Crystal & Symmetry & System & Method & Remark & Result \\
\hline
ordered BaCaSi₀.₅Ge₀.₅Se₄ & Pm & - & HSE06 & - & lowest zone-center optical phonon frequency (negative if imaginary) -51.86 cm^-1 \\
Ga4PBiSb2 & Pmm2 & - & LDA & - & lowest zone-center optical phonon frequency (negative if imaginary) 38.88 cm^-1 \\
Sr3Fe2O5 & Immm & at 4 GPa & SevenNet-l3i5 (machine-learned potential) & - & lowest zone-center optical phonon frequency (negative if imaginary) 66.82 cm^-1 \\
Ru₃W₅ & Pm & - & PBEsol & - & lowest zone-center optical phonon frequency (negative if imaginary) 80.34 cm^-1 \\
ordered In₀.₅Ga₀.₅Sb₀.₇₅As₀.₂₅ & P3m1 & -1.5% biaxial strain in the (0001) plane & PET-MAD-S 1.6 (machine-learned potential) & - & lowest zone-center optical phonon frequency (negative if imaginary) 30.51 cm^-1 \\
Ac₂SeSBr₂ & P4̄m2 & - & r2SCAN+D3(BJ) & - & lowest zone-center optical phonon frequency (negative if imaginary) 56.62 cm^-1; mean high-frequency relative permittivity 4.639; direction-averaged n(0) 2.154; refractive index difference n_e − n_o -0.099 \\
SiGe & P63mc & - & HSE06 & - & lowest zone-center optical phonon frequency (negative if imaginary) 54.15 cm^-1 \\
ScInK₂S₄ & P3̄m1 & - & PET-MAD-S 1.6 (machine-learned potential) & - & lowest zone-center optical phonon frequency (negative if imaginary) 52.72 cm^-1 \\
CrB₄ & Immm & -1.6% uniaxial strain along [100] & MACE-MPA-0 (machine-learned potential) & - & lowest zone-center optical phonon frequency (negative if imaginary) 374.1 cm^-1 \\
ordered In₁.₅Ga₀.₅BSb₃ & P3m1 & - & PBEsol & - & lowest zone-center optical phonon frequency (negative if imaginary) 23.06 cm^-1 \\
SnBr₂ & C2/m & +0.75% uniaxial strain along [100] & LDA & - & lowest zone-center optical phonon frequency (negative if imaginary) 27.90 cm^-1 \\
Pt₄Mn & I4/m & - & SevenNet-l3i5 (machine-learned potential) & not the ground state & lowest zone-center optical phonon frequency (negative if imaginary) 70.00 cm^-1 \\